Calculated properties

Crystal & Space group & Case & Functional & Remark & Result \\
\hline
NiMoO₄ & P4̄2₁m & - & r²SCAN+U & the magnetic order is undecided & magnetic moment per atom 0.33 μ_B/atom \\
AgMn2GaTe4 & C2 & (001) surface & r²SCAN+rVV10 & - & specific surface energy 0.15 J m⁻² \\